Computed values

With HSE06 on r²SCAN geometries, we obtain for an O atom (bonded to 1 In and 3 Zn at 2.00 to 2.20 Å) in amorphous In-Zn oxide (In:Zn = 1:1) (defect-free, quenched sample 5) (remark: such values missed their lab check; a learned potential made the glass) a quadrupole coupling C_Q of ¹⁷O of -3.27 MHz.